Computed values

PBE0-D3(BJ)//ωB97X-D3(BJ) run on gas-phase dissociative ionization e⁻ + Al(NEt2) → Al + NEt2⁺ (rearranged) + 2 e⁻ (remark: not checked against measurements) finished: minimum energy thermochemically required for the reaction at 0 K = 8.72 eV
r²SCAN on r²SCAN+rVV10 geometries run on amorphous InGaZnO4 bearing 6.9 OH groups per square nanometer, intact adsorbed AlEt3, adsorbed at an areal density of 0.86/nm² (remark: one small patch, and a learned potential made the glass; the surface is metastable, as it has a lower form; at best metastable, as a reacted form is lower) finished: vacuum-level shift upon adsorption (vs. the adsorbate-free surface) = 0.42 eV
HSE06 run on MgO (magnesium oxide), C_O center, charge +2, spin 1, about C2v symmetry, nucleus: Mg with 5 O at 2.01 to 2.14 Å and 1 C at 2.29 Å, 2.29 Å from the atom with the most spin, mean of 2 alike (remark: this charge is never the stable one) finished: ²⁵Mg nuclear quadrupole coupling constant = 1.20 MHz, quadrupole asymmetry parameter = 0.58, net unpaired spin inside the atomic Voronoi polyhedron = 0.052 electrons, s-orbital spin population in the atom's PAW sphere = 0.004 electrons, p-orbital spin population in the atom's PAW sphere = 0.008 electrons, integrated d spin density inside the atomic PAW sphere = 0.005 electrons
ωB97M-V/C-PCM//B3LYP-D4 run on the aqueous reaction Si(CH3)(OSiH3)3 + H3PO4 → CH4 + Si(OSiH3)3(OP(O)(OH)2), undissociated molecules at 1 mol/L in pure water, no explicit solvent (remark: checked against only a few measurements) finished: ΔG of reaction (25 °C) = -92.3 kJ mol⁻¹